Simulation summary

Compound	Symmetry	Theory	Remark	Highest-frequency Γ mode without LO–TO splitting [cm-1]
AgCuAsO4	I-4	HSE06	doubtful: it relaxed to a cell whose proportions differ from the given one's by over 8%; without LO-TO splitting	835